Relaxed structures from a DFT study of interstitial H near the interface of Si3N4 on Si(111)

They can include metastable forms and reference structures, such as a clean host or a free molecule. Learned potentials proposed many of the starting structures, and made any amorphous part.

A periodic cell (H26N83Si172, charge -1), relaxed in r2SCAN:
281
Lattice="11.5491 0 0 0 13.3358 0 -0.9832 0.6514 26.3475" pbc="T T T"
Si 1.61 3.397 0.499
Si 7.424 6.52 0.463
Si 11.139 6.694 0.474
Si 3.615 6.936 0.568
Si 11.216 0.322 0.737
Si 5.271 3.61 0.704
Si 1.787 10.194 0.657
Si 5.684 10.22 0.72
Si 3.484 0.196 0.77
Si 9.319 10.247 0.929
Si 9.338 3.399 1.011
Si 7.485 0.191 1.152
Si 1.642 5.699 1.182
Si 11.317 9.011 1.261
Si 7.472 8.866 1.392
Si 5.44 5.77 1.533
Si 3.683 9.109 1.46
Si 1.569 12.405 1.498
Si 3.484 2.391 1.575
Si 7.255 2.486 1.612
Si 9.319 5.678 1.604
Si 5.459 12.417 1.553
Si 11.32 2.422 1.724
Si 9.429 12.429 1.809
Si 1.674 5.697 3.667
Si 11.329 9.022 3.72
Si 7.453 8.989 3.796
Si 3.64 9.059 3.818
Si 3.561 2.394 3.917
Si 7.39 2.426 3.948
Si 9.356 5.723 3.94
Si 5.516 5.753 3.893
Si 1.634 12.401 3.869
Si 5.488 12.416 3.893
Si 11.308 2.387 4.03
Si 9.43 12.397 4.088
Si 1.695 7.911 4.539
Si 3.568 4.625 4.636
Si 9.402 7.959 4.629
Si 3.575 11.276 4.617
Si 7.425 11.254 4.609
Si 1.673 1.262 4.75
Si 5.49 1.294 4.715
Si 7.421 4.631 4.722
Si 11.321 4.635 4.657
Si 5.529 7.96 4.681
Si 11.337 11.215 4.695
Si 9.334 1.31 4.758
Si 1.701 7.91 6.933
Si -0.248 4.608 7.021
Si 3.594 4.601 7.022
Si 9.387 7.947 6.993
Si 5.525 7.956 7.033
Si -0.222 11.271 7.034
Si 3.602 11.275 6.959
Si 7.423 11.278 6.983
Si 1.685 1.272 7.092
Si 5.524 1.289 7.06
Si 9.348 1.283 7.105
Si 7.449 4.618 7.064
Si 1.702 10.141 7.726
Si 9.363 10.179 7.729
Si -0.228 6.824 7.76
Si 3.611 6.808 7.803
Si 7.445 6.843 7.801
Si 5.508 10.185 7.806
Si 3.621 13.473 7.795
Si 1.661 3.51 7.854
Si 5.535 3.511 7.866
Si 9.366 3.499 7.874
Si -0.252 13.512 7.856
Si 7.415 13.489 7.875
Si 1.712 10.174 10.049
Si -0.22 6.812 10.105
Si 7.431 6.829 10.149
Si 9.37 10.193 10.053
Si 3.648 13.461 10.122
Si 1.654 3.511 10.229
Si 3.639 6.778 10.17
Si 5.515 10.184 10.169
Si -0.239 13.541 10.227
Si 5.574 3.503 10.251
Si 9.357 3.472 10.252
Si 7.418 13.479 10.267
Si -0.234 9.07 10.712
Si 3.616 2.35 10.839
Si 3.581 9.013 10.844
Si 7.468 9.066 10.848
Si 9.369 5.734 10.879
Si 1.721 12.391 10.88
Si 9.387 12.376 10.927
Si 1.694 5.747 11.009
Si -0.268 2.434 11.13
Si 5.56 5.715 11.107
Si 5.486 12.363 11.108
Si 7.449 2.345 11.17
Si -0.245 9.039 12.995
Si 3.595 2.318 13.137
Si 9.367 5.794 13.2
Si 3.515 9.019 13.158
Si 7.425 9.077 13.166
Si 1.719 12.412 13.212
Si 9.443 12.302 13.253
Si 1.79 5.783 13.396
Si 5.433 12.307 13.537
Si 7.465 2.291 13.644
Si -0.299 2.545 13.564
Si 5.602 5.709 13.55
Si 9.393 8.037 13.877
Si -0.131 11.194 13.884
Si 1.658 1.323 14.048
Si 5.477 8.059 14.005
Si 7.474 11.246 14.026
Si 3.645 4.45 14.081
Si 1.563 8.032 14.078
Si -0.238 5.017 14.207
Si 3.45 11.098 14.168
Si 9.511 1.058 14.313
Si 5.312 1.195 14.342
Si 7.639 4.644 14.335
H 7.533 11.053 15.503
H 9.778 11.38 15.504
N 9.726 8.24 15.591
N 5.471 8.626 15.642
N 0.423 11.208 15.554
N 3.515 3.862 15.689
N 1.936 1.417 15.758
H 7.1 2.17 15.803
N -0.537 5.871 15.816
N 1.1 8.386 15.805
N 3.12 10.389 15.797
H 9.47 9.174 15.912
N 9.813 13.716 15.893
N 8.079 4.833 16.034
N 4.767 1.221 16.073
H 6.207 8.232 16.224
Si 3.318 2.221 16.319
Si -0.387 7.614 16.313
Si 1.452 10.069 16.318
H 1.481 0.738 16.396
Si 10.797 12.178 16.452
H -0.336 3.155 16.637
Si 9.712 5.026 16.629
Si 4.399 9.533 16.625
N 7.126 2.286 16.815
N 10.257 3.409 16.854
Si 8.79 13.415 17.232
Si 7.083 3.973 17.265
Si 4.007 4.395 17.271
N 7.054 13.049 17.297
Si 5.941 1.161 17.378
N 5.608 4.656 17.506
H 3.277 7.612 17.501
H 8.192 7.899 17.533
H 3.509 12.437 17.539
N 0.564 12.956 17.607
H 1.968 5.432 17.676
N 5.258 10.572 17.679
N 3.713 8.486 17.784
N 9.661 11.98 17.751
N 3.248 2.876 17.893
N 2.911 5.527 18.038
N 1.054 10.343 18.012
N 9.57 5.826 18.15
N 10.857 8.152 18.051
Si 6.633 11.531 18.051
H 0.123 13.741 18.084
Si 9.633 2.751 18.292
Si 9.282 7.454 18.391
N 9.375 1.091 18.478
N 3.201 12.162 18.468
N 8.155 3.648 18.648
N 7.86 10.382 18.563
Si 1.514 11.945 18.634
H 10.126 5.411 18.889
N 5.126 1.452 19.024
Si 0.106 9.339 19.032
Si 4.443 11.168 19.144
H 0.167 3.533 19.16
Si 9.249 11.246 19.171
Si 4.446 8.381 19.309
N -0.609 2.947 19.434
N 6.137 8.129 19.391
Si 3.75 2.559 19.454
N 5.87 12.084 19.485
H 7.326 1.085 19.579
Si 3.066 5.581 19.746
Si 7.35 9.272 19.696
H 1.654 1.648 19.916
Si 8.692 0.689 19.972
N 8.486 7.788 20
N 10.358 10.17 20.017
Si 7.78 4.203 20.181
N 3.707 7.125 20.153
Si 5.58 13.602 20.175
N 4.049 4.165 20.28
N 6.59 5.434 20.297
N 4.123 9.825 20.254
N 1.177 9.001 20.372
N 1.504 11.977 20.404
N 8.586 12.351 20.356
N 2.423 1.987 20.491
N 1.518 6.116 20.543
Si 6.838 7.029 20.482
Si 2.203 7.695 20.837
H 9.102 7.885 20.814
Si 10.368 3.184 21.003
N 9.271 4.546 20.951
N 9.168 1.843 21.183
N 6.766 3.262 21.245
Si 5.492 4.427 21.226
N 7.205 9.949 21.237
N 4.363 12.981 21.271
Si 1.351 10.512 21.352
N 6.55 0.686 21.587
Si 2.756 12.526 21.592
Si 7.745 11.563 21.736
N 0.329 3.926 21.802
Si 10.215 10.115 21.791
Si 0.662 5.586 21.916
Si 7.6 1.984 21.983
Si 3.766 9.67 22.023
Si 2.051 1.968 22.202
N 6.527 7.37 22.157
N 2.733 10.953 22.322
N 2.743 8.267 22.382
Si 9.42 5.056 22.539
N -0.841 6.219 22.539
N 0.152 10.456 22.521
Si 6.598 8.991 22.559
N 9.124 11.178 22.622
Si 5.477 13.154 22.576
N 9.611 8.708 22.772
N 2.402 13.681 22.759
N 5.172 5.003 22.876
N 6.531 11.916 23.022
H 2.611 5.507 23.102
N 5.073 9.576 23.068
N 0.58 1.926 23.196
N 3.314 2.702 23.246
N 8.044 5.522 23.334
N 1.69 5.901 23.294
N 9.943 3.643 23.433
Si 6.445 6.126 23.396
Si 0.089 3.534 23.5
N 7.799 1.926 23.683
Si 10.488 7.491 23.662
Si 1.983 7.563 23.776
Si 8.906 9.931 23.805
Si 3.279 1.079 24.019
Si 4.374 3.863 24.001
N 4.944 13.916 24.022
N 0.432 8.225 24.142
N 7.284 9.549 24.097
Si 5.941 10.674 24.077
Si 0.201 9.965 24.176
Si 6.341 1.537 24.565
Si 9.11 2.688 24.597
Si 0.574 1.713 24.901
N 5.586 2.998 24.877
N 10.181 10.182 24.916
Si 8.345 5.718 25.013
H 3.913 7.998 24.972
H 2.038 11.215 24.97
N 9.678 6.889 25.139
N 0.632 3.492 25.172
H 6.274 3.674 25.206
N 6.721 6.465 25.164
N 2.971 7.676 25.176
H 4.929 12.27 25.223
H 3.335 5.567 25.324
N 1.142 10.849 25.27
H 10.142 11.118 25.305
N 2.15 0.993 25.382
N 10.337 1.479 25.359
N 3.854 4.699 25.394
N 5.051 11.268 25.385
N 8.525 4.053 25.611
H 7.656 13.333 25.599
H 8.142 11.293 25.841
N 7.055 0.767 25.864

A periodic cell (H26N83Si172, charge -1), relaxed in r2SCAN:
281
Lattice="11.5491 0 0 0 13.3358 0 -0.9832 0.6514 26.3475" pbc="T T T"
Si 7.432 6.505 0.449
Si 1.615 3.388 0.487
Si 11.145 6.682 0.465
Si 3.619 6.922 0.567
Si 11.229 0.308 0.728
Si 5.279 3.598 0.699
Si 1.793 10.18 0.661
Si 5.69 10.207 0.711
Si 3.496 0.187 0.773
Si 9.323 10.236 0.923
Si 9.345 3.384 0.998
Si 7.497 0.183 1.144
Si 1.645 5.688 1.179
Si 11.32 8.998 1.264
Si 7.476 8.853 1.386
Si 5.447 5.759 1.526
Si 3.69 9.096 1.458
Si 1.577 12.394 1.494
Si 5.47 12.406 1.545
Si 3.486 2.386 1.568
Si 7.26 2.476 1.605
Si 9.324 5.664 1.592
Si 11.326 2.41 1.714
Si 9.437 12.417 1.804
Si 1.668 5.694 3.666
Si 11.322 9.016 3.719
Si 7.447 8.982 3.789
Si 3.635 9.054 3.818
Si 3.55 2.395 3.907
Si 7.379 2.42 3.943
Si 5.511 5.748 3.888
Si 9.349 5.715 3.929
Si 1.628 12.396 3.865
Si 5.481 12.412 3.886
Si 11.301 2.382 4.021
Si 9.423 12.39 4.083
Si 1.689 7.908 4.539
Si 3.562 4.623 4.634
Si 9.394 7.951 4.622
Si 7.416 11.248 4.602
Si 3.568 11.272 4.616
Si 1.666 1.26 4.74
Si 5.471 1.292 4.704
Si 9.324 1.306 4.747
Si 7.414 4.627 4.716
Si 11.314 4.629 4.651
Si 5.523 7.955 4.679
Si 11.329 11.21 4.691
Si 1.686 7.913 6.935
Si 5.486 1.291 7.049
Si -0.262 4.608 7.016
Si 3.579 4.604 7.022
Si 9.372 7.942 6.985
Si 5.511 7.956 7.031
Si -0.24 11.27 7.029
Si 3.582 11.276 6.96
Si 7.402 11.277 6.975
Si 1.669 1.274 7.081
Si 9.327 1.282 7.093
Si 7.434 4.617 7.06
Si 1.682 10.146 7.732
Si 9.342 10.175 7.717
Si -0.243 6.824 7.757
Si 3.596 6.812 7.803
Si 7.43 6.842 7.8
Si 5.489 10.184 7.806
Si -0.268 13.516 7.838
Si 3.588 13.469 7.809
Si 7.378 13.497 7.845
Si 1.646 3.511 7.851
Si 5.519 3.511 7.863
Si 9.35 3.496 7.865
Si 9.339 10.185 10.039
Si -0.243 6.817 10.104
Si 1.675 10.191 10.057
Si 3.58 13.447 10.143
Si 1.637 3.517 10.229
Si 9.338 3.47 10.242
Si 3.618 6.79 10.172
Si 7.411 6.831 10.15
Si 5.486 10.186 10.169
Si -0.258 13.548 10.204
Si 7.358 13.491 10.227
Si 5.553 3.504 10.251
Si -0.264 9.073 10.715
Si 3.595 2.347 10.835
Si 3.544 9.027 10.844
Si 9.338 12.402 10.819
Si 9.35 5.729 10.871
Si 7.438 9.067 10.856
Si 1.675 5.756 11.008
Si 1.655 12.384 10.953
Si -0.287 2.434 11.119
Si 5.538 5.72 11.106
Si 5.439 12.366 11.1
Si 7.432 2.342 11.162
Si -0.3 9.046 12.995
Si 3.58 2.33 13.132
Si 9.328 12.397 13.112
Si 9.35 5.765 13.19
Si 3.475 9.056 13.157
Si 7.419 9.092 13.179
Si 1.474 12.351 13.296
Si 1.777 5.813 13.397
Si 5.588 5.733 13.55
Si 5.347 12.303 13.528
Si 7.462 2.287 13.647
Si -0.277 2.552 13.553
Si 9.366 7.991 13.886
Si 1.657 1.289 14.023
Si 5.443 8.095 13.99
Si 7.417 11.294 13.975
Si 3.635 4.468 14.073
Si 1.524 8.074 14.069
Si 10.999 11.087 14.089
Si -0.238 5.009 14.194
Si 3.329 11.141 14.163
Si 9.544 1.06 14.282
Si 5.304 1.194 14.321
Si 7.623 4.634 14.327
H 9.777 10.5 14.857
H 7.569 11.148 15.453
N 9.663 8.109 15.622
N 5.399 8.662 15.629
N 1.945 1.435 15.739
N 3.531 3.868 15.683
N 0.283 11.315 15.681
H 7.1 2.145 15.786
N -0.502 5.834 15.82
N 1.036 8.449 15.799
N 3.035 10.443 15.822
H 9.407 9.049 15.923
N 9.873 13.583 15.852
N 8.091 4.805 16.025
N 4.774 1.217 16.064
H 6.141 8.289 16.218
Si 3.334 2.228 16.301
Si -0.399 7.587 16.311
Si 1.368 10.126 16.342
H 1.54 0.765 16.396
H -0.312 3.151 16.631
Si 9.726 5.002 16.615
Si 4.329 9.561 16.62
Si -0.535 12.426 16.688
N 7.149 2.251 16.8
N 10.269 3.376 16.831
Si 8.784 13.347 17.181
Si 7.104 3.942 17.251
Si 4.028 4.386 17.265
N 7.059 13.009 17.266
Si 5.948 1.143 17.36
N 5.631 4.621 17.509
H 3.245 7.626 17.507
H 8.184 7.885 17.553
H 3.53 12.432 17.587
H 1.993 5.42 17.665
N 5.244 10.559 17.679
N 9.701 11.912 17.671
N 3.681 8.499 17.794
N 0.661 13.081 17.805
N 3.261 2.864 17.885
N 2.934 5.519 18.031
Si 6.633 11.499 18.031
N 9.583 5.806 18.138
N 10.866 8.146 18.054
N 1.04 10.389 18.058
H 0.298 0.55 18.31
Si 9.643 2.711 18.264
N 9.386 1.04 18.421
Si 9.292 7.434 18.383
N 7.874 10.362 18.534
N 3.242 12.158 18.522
N 8.174 3.61 18.634
Si 1.576 11.934 18.734
H 10.132 5.391 18.883
N 5.142 1.424 19.014
Si 0.111 9.33 19.047
H 0.175 3.49 19.125
Si 9.27 11.214 19.136
Si 4.475 11.145 19.172
Si 4.455 8.368 19.299
Si 3.77 2.542 19.443
N -0.592 2.893 19.408
N 6.149 8.114 19.372
H 7.343 1.065 19.549
N 5.907 12.059 19.483
Si 3.086 5.564 19.738
Si 7.37 9.251 19.677
Si 8.707 0.664 19.933
H 1.677 1.636 19.923
N 8.498 7.769 19.994
N 10.366 10.154 20.013
N 3.726 7.108 20.147
Si 7.798 4.178 20.164
Si 5.597 13.576 20.168
N 4.069 4.147 20.27
N 6.612 5.413 20.284
N 4.145 9.804 20.268
N 8.617 12.327 20.316
N 1.195 8.985 20.377
N 2.453 1.963 20.493
N 1.535 6.098 20.532
Si 6.851 7.01 20.466
N 1.53 11.958 20.467
Si 2.222 7.674 20.833
H 9.109 7.866 20.812
N 9.29 4.52 20.931
Si 10.387 3.159 20.978
N 9.187 1.815 21.147
N 6.784 3.236 21.228
Si 5.513 4.406 21.214
N 7.224 9.932 21.218
N 4.389 12.947 21.273
Si 1.382 10.477 21.386
N 6.582 0.653 21.569
Si 2.791 12.494 21.634
Si 7.762 11.548 21.712
N 0.337 3.908 21.778
Si 10.231 10.102 21.787
Si 0.671 5.568 21.898
Si 7.625 1.959 21.964
Si 3.791 9.634 22.036
N 6.547 7.352 22.14
Si 2.087 1.943 22.204
N 2.758 8.239 22.381
N 2.764 10.918 22.356
Si 9.436 5.033 22.521
N -0.832 6.205 22.519
Si 6.626 8.972 22.547
N 0.165 10.437 22.528
N 9.14 11.17 22.607
Si 5.508 13.134 22.574
N 9.625 8.698 22.762
N 2.438 13.663 22.778
N 5.192 4.987 22.861
N 6.552 11.89 23.012
H 2.613 5.476 23.097
N 5.101 9.543 23.069
N 0.61 1.912 23.185
N 3.344 2.686 23.242
N 8.062 5.502 23.317
N 1.693 5.876 23.283
N 9.962 3.622 23.416
Si 6.464 6.11 23.381
Si 0.108 3.518 23.482
Si 10.496 7.473 23.65
N 7.827 1.904 23.663
Si 1.99 7.536 23.774
Si 8.924 9.924 23.796
Si 3.313 1.071 24.031
Si 4.4 3.852 23.993
N 4.978 13.906 24.015
N 0.441 8.203 24.136
N 7.308 9.531 24.087
Si 5.963 10.651 24.073
Si 0.212 9.943 24.183
Si 6.372 1.531 24.555
Si 9.132 2.671 24.586
Si 0.597 1.704 24.894
N 5.617 2.991 24.863
N 10.192 10.169 24.911
Si 8.359 5.7 24.999
H 3.925 7.953 24.968
H 2.06 11.172 24.98
N 6.734 6.449 25.147
N 9.689 6.872 25.127
N 0.646 3.483 25.157
H 6.3 3.668 25.201
N 2.976 7.652 25.172
H 4.958 12.255 25.216
N 10.359 1.465 25.348
H 3.341 5.544 25.315
N 1.154 10.828 25.273
H 10.155 11.099 25.311
N 2.173 0.991 25.383
N 3.873 4.684 25.384
N 5.067 11.251 25.374
N 8.539 4.035 25.596
H 7.683 13.332 25.598
H 8.15 11.279 25.834
N 7.085 0.77 25.86

A periodic cell (H26N83Si172, net moment 1 μB), relaxed in r2SCAN:
281
Lattice="11.5491 0 0 0 13.3358 0 -0.9832 0.6514 26.3475" pbc="T T T"
Si 1.615 3.38 0.494
Si 7.432 6.498 0.456
Si 11.142 6.675 0.473
Si 3.619 6.916 0.574
Si 11.228 0.302 0.738
Si 5.277 3.591 0.71
Si 1.793 10.174 0.673
Si 5.69 10.201 0.722
Si 3.496 0.179 0.781
Si 9.323 10.232 0.932
Si 9.345 3.377 1.007
Si 7.496 0.177 1.153
Si 1.642 5.684 1.177
Si 11.318 8.994 1.268
Si 7.476 8.848 1.393
Si 5.445 5.755 1.53
Si 3.689 9.091 1.466
Si 1.577 12.39 1.502
Si 3.485 2.377 1.578
Si 7.259 2.47 1.612
Si 9.323 5.659 1.598
Si 5.469 12.4 1.552
Si 11.326 2.405 1.724
Si 9.436 12.414 1.812
Si 1.656 5.699 3.656
Si 11.316 9.02 3.724
Si 7.443 8.986 3.796
Si 3.631 9.056 3.823
Si 3.547 2.394 3.921
Si 7.378 2.423 3.949
Si 9.343 5.72 3.933
Si 5.503 5.752 3.891
Si 1.624 12.399 3.873
Si 5.48 12.412 3.892
Si 11.297 2.385 4.032
Si 9.419 12.395 4.091
Si 1.682 7.91 4.537
Si 3.545 4.632 4.619
Si 9.39 7.957 4.628
Si 3.565 11.275 4.617
Si 7.414 11.252 4.609
Si 5.474 1.29 4.715
Si 7.408 4.632 4.714
Si 11.306 4.635 4.653
Si 5.517 7.959 4.681
Si 11.324 11.215 4.695
Si 1.66 1.261 4.753
Si 9.321 1.31 4.757
Si 1.677 7.921 6.932
Si 3.549 4.622 6.995
Si 11.271 4.62 7.018
Si 5.502 7.964 7.032
Si 9.365 7.953 6.992
Si -0.246 11.281 7.033
Si 3.58 11.283 6.961
Si 7.4 11.288 6.983
Si 1.662 1.28 7.098
Si 5.494 1.298 7.062
Si 9.321 1.294 7.106
Si 7.419 4.629 7.054
Si 1.676 10.154 7.724
Si 9.34 10.187 7.724
Si 1.629 3.522 7.848
Si 5.482 3.538 7.817
Si -0.251 6.836 7.762
Si 3.584 6.822 7.8
Si 7.421 6.852 7.796
Si 5.485 10.194 7.806
Si 3.593 13.477 7.807
Si 9.334 3.512 7.868
Si -0.28 13.522 7.853
Si 7.388 13.499 7.876
Si 1.675 10.189 10.047
Si 9.338 10.197 10.049
Si -0.248 6.828 10.11
Si 7.398 6.845 10.143
Si 3.611 13.471 10.14
Si 1.613 3.527 10.226
Si 5.511 3.546 10.184
Si 9.317 3.494 10.245
Si 3.607 6.798 10.169
Si 5.483 10.197 10.17
Si -0.27 13.559 10.226
Si 7.381 13.497 10.273
Si -0.265 9.087 10.724
Si 3.583 2.372 10.821
Si 3.543 9.036 10.841
Si 7.435 9.079 10.845
Si 9.336 5.755 10.873
Si 1.677 12.4 10.894
Si 9.359 12.385 10.908
Si 1.666 5.761 11.011
Si -0.31 2.448 11.127
Si 7.363 2.398 11.089
Si 5.527 5.737 11.102
Si 5.456 12.37 11.12
Si -0.27 9.073 13.012
Si 3.547 2.357 13.117
Si 9.344 5.829 13.191
Si 3.456 9.072 13.153
Si 7.397 9.097 13.163
Si 9.396 12.328 13.231
Si 1.66 12.459 13.234
Si 6.926 2.661 13.413
Si 1.765 5.8 13.4
Si 5.55 5.786 13.55
Si -0.314 2.593 13.558
Si 5.401 12.321 13.559
Si 9.367 8.063 13.888
Si -0.184 11.227 13.917
Si 1.628 1.375 14.025
Si 5.415 8.127 13.99
Si 7.452 11.258 14.04
Si 3.631 4.475 14.091
Si 1.534 8.049 14.085
Si -0.269 5.044 14.205
Si 3.384 11.134 14.195
Si 5.216 1.206 14.333
Si 7.581 4.769 14.347
Si 9.734 0.967 14.411
H 8.391 1.659 14.498
H 7.629 11.032 15.507
N 9.695 8.226 15.607
N 5.399 8.694 15.627
N 1.931 1.461 15.737
N 3.535 3.866 15.694
N 0.185 11.165 15.653
H 7.134 2.14 15.758
N -0.549 5.86 15.826
N 1.062 8.394 15.818
N 3.025 10.441 15.836
N 10.001 13.508 15.936
N 8.082 4.808 16.033
H 9.388 9.116 15.992
N 4.756 1.2 16.079
H 6.153 8.326 16.202
Si 3.329 2.231 16.319
Si -0.413 7.601 16.327
Si 1.365 10.064 16.347
H 1.547 0.751 16.364
H -0.311 3.155 16.649
Si 9.713 4.992 16.636
Si 4.331 9.563 16.644
Si -0.501 12.32 16.727
N 7.141 2.247 16.77
N 10.263 3.365 16.834
Si 8.84 13.3 17.219
Si 7.096 3.925 17.255
Si 4.027 4.384 17.281
N 7.099 12.989 17.259
Si 5.966 1.13 17.356
N 5.63 4.616 17.515
H 3.248 7.621 17.518
H 8.205 7.842 17.55
H 3.551 12.412 17.61
H 1.993 5.415 17.681
N 5.258 10.554 17.691
N 9.731 11.856 17.718
N 3.684 8.494 17.806
N 0.721 13.014 17.768
N 3.258 2.86 17.898
N 2.935 5.517 18.042
N 1.025 10.369 18.049
Si 6.652 11.487 18.042
N 10.859 8.132 18.065
H 0.387 0.533 18.208
N 9.585 5.781 18.166
Si 9.644 2.694 18.275
N 9.403 1.019 18.441
Si 9.293 7.407 18.416
N 3.264 12.13 18.542
N 8.167 3.584 18.635
N 7.88 10.337 18.552
Si 1.605 11.897 18.747
H 10.114 5.349 18.915
N 5.153 1.413 19.009
H 0.167 3.498 19.136
Si 0.111 9.308 19.064
Si 4.502 11.133 19.199
Si 9.273 11.177 19.179
Si 4.46 8.355 19.315
N -0.593 2.891 19.415
N 6.152 8.095 19.38
H 7.352 1.035 19.55
Si 3.775 2.531 19.453
N 5.931 12.055 19.488
Si 7.366 9.233 19.697
Si 3.088 5.552 19.752
H 1.673 1.645 19.927
Si 8.714 0.644 19.954
N 8.498 7.751 20.012
N 10.37 10.119 20.039
Si 7.797 4.16 20.17
N 3.731 7.095 20.159
Si 5.609 13.57 20.173
N 4.072 4.134 20.277
N 6.611 5.396 20.29
N 4.162 9.791 20.283
N 8.626 12.307 20.339
N 1.209 8.973 20.379
N 2.458 1.947 20.498
N 1.538 6.085 20.543
Si 6.846 6.992 20.48
N 1.533 11.935 20.473
Si 2.227 7.659 20.846
H 9.105 7.85 20.833
N 9.29 4.506 20.936
Si 10.389 3.147 20.991
N 9.189 1.802 21.157
N 6.785 3.22 21.235
Si 5.515 4.392 21.226
N 7.227 9.915 21.235
N 4.397 12.928 21.27
Si 1.388 10.459 21.401
N 6.586 0.642 21.577
Si 2.798 12.481 21.64
Si 7.769 11.528 21.736
N 0.341 3.893 21.785
Si 10.236 10.076 21.813
Si 0.673 5.553 21.91
Si 7.628 1.948 21.977
Si 3.797 9.621 22.053
Si 2.088 1.931 22.212
N 6.544 7.337 22.152
N 2.758 8.228 22.391
N 2.771 10.906 22.364
Si 9.435 5.02 22.528
N -0.83 6.189 22.528
N 0.173 10.412 22.544
Si 6.628 8.955 22.567
N 9.146 11.149 22.626
Si 5.511 13.12 22.579
N 9.625 8.678 22.78
N 2.443 13.65 22.78
N 5.192 4.972 22.87
N 6.555 11.877 23.023
H 2.617 5.462 23.107
N 5.105 9.529 23.086
N 0.611 1.898 23.193
N 3.345 2.674 23.249
N 8.061 5.488 23.325
N 1.698 5.862 23.292
N 9.962 3.606 23.418
Si 6.463 6.094 23.393
Si 0.109 3.504 23.49
N 7.827 1.892 23.674
Si 10.499 7.454 23.664
Si 1.992 7.522 23.787
Si 8.927 9.905 23.817
Si 3.314 1.058 24.037
Si 4.399 3.838 24.004
N 4.979 13.894 24.018
N 7.309 9.517 24.104
Si 5.965 10.64 24.088
N 0.443 8.185 24.151
Si 0.218 9.924 24.201
Si 6.371 1.518 24.565
Si 9.133 2.659 24.596
Si 0.598 1.691 24.903
N 5.615 2.977 24.873
N 10.197 10.153 24.928
Si 8.359 5.688 25.008
H 3.929 7.941 24.977
H 2.064 11.159 24.994
N 9.687 6.859 25.137
N 0.645 3.471 25.165
H 6.296 3.654 25.215
N 6.734 6.436 25.156
N 2.979 7.645 25.181
H 4.958 12.247 25.224
H 3.337 5.531 25.324
N 1.157 10.817 25.286
H 10.16 11.088 25.318
N 2.175 0.978 25.39
N 10.359 1.455 25.358
N 3.871 4.672 25.394
N 5.067 11.244 25.385
N 8.542 4.024 25.605
H 7.679 13.318 25.61
H 8.152 11.278 25.842
N 7.082 0.758 25.869
